First-principles data

scalar-relativistic MP2 gives a two-atom system of uncharged Au and Bi in free space (energies in the center-of-mass system, collision at zero impact parameter, lowest state found) (remark: not checked against measurements) a turning-point distance for a collision energy of 300 eV of 1.072 angstrom.

scalar-relativistic CCSD(T) gives an isolated pair of neutral Si and Ca atoms (lowest electronic state found, head-on collision, by centre-of-mass energy) (remark: not checked against measurements) a turning-point distance for a collision energy of 1000 eV of 0.4328 angstrom and a turning-point distance for a collision energy of 3000 eV of 0.2731 angstrom.